First-principles data

According to DFT-HSE06, an O vacancy with added H near the interface of amorphous SiO2 on amorphous InGaZnO4 (0.3 Å into the amorphous SiO2 from interface 1) (remark: one site in one model; shallow levels aren't counted; the passivant doesn't stay bonded at the defect; its depth differs with its charge) has a stable charge state at the a-InGaZnO4 VBM of 3 e and a thermodynamically stable charge state for E_F at the a-InGaZnO4 CBM of 1 e.
At the rev-vdW-DF2 level, CH3O on Ir(111) with 11.6 preadsorbed F atoms per nm² (surface cell area 1.03 nm²) shows a shortest interfacial O–Ir bond, adsorbate O to surface Ir of 2.16 Å, an intramolecular C–H bond length of the adsorbed species of 1.10 Å and an intramolecular C–O bond length of the adsorbed species of 1.47 Å.
At the ωB97X-D3(BJ) level, gaseous TaF3(NH2)⁺ (singlet, cation of: amidotrifluorotantalum) shows a distance from the tantalum centre to a ligand fluorine atom of 1.816 Å, a d(Ta–N) of 1.898 Å, a smallest angle subtended at tantalum by two bonded fluorine atoms of 108 °, a largest ∠F–Ta–F of 116 °, a minimum bond angle θ(F–Ta–N) of 107 ° and a largest fluorine–tantalum–nitrogen bond angle of 108 °.
According to r2SCAN+rVV10, MoCl5 adsorbed on a full inhibitor layer of benzotriazole (bound by benzotriazole → C6H4N3* + ½ H2; 5.0 per nm²), less one molecule per cell, on bare TiN(100) (1.78 nm² cell) (remark: not checked against measurements; it binds more strongly between the inhibitors; its electronic state is in doubt; the adsorbed precursor is ionized, so this holds only at about one per cell) has a molecular adsorption energy, E(surface + molecule) − E(surface) − E(molecule) of -1.17 eV.